Ta₃Re₄Al [I4/mmm, #139], (116) facet by DFT-r2SCAN => surface energy per unit area 3.3 J/m2